{"compound": "MnCu4Al5", "space_group": "P4/mmm", "system": "-1.5% biaxial strain in the (100) plane", "method": "GAM", "net spin moment [μB per atom]": 0.23}